Simulation summary

At the hybrid DFT (HSE06) level, AgCdAlTe3 in Cm (under biaxial strain of +1.6% in the (001) plane, other dimensions fixed) (remark: doubtful) shows an orientationally averaged effective hole mass (harmonic average) of 0.664 mₑ. According to DFT (PBEsol), GaAl4AsSb4 in Imm2 (under an applied pressure of 2 GPa) has an orientationally averaged effective hole mass (harmonic average) of 0.166 mₑ.